Simulation summary

Task: estimate the r2SCAN+rVV10 result for C6H18MnN4Se3Sn (space group P-1, no. 2).
Answer: magnetization M 0.00 μB per atom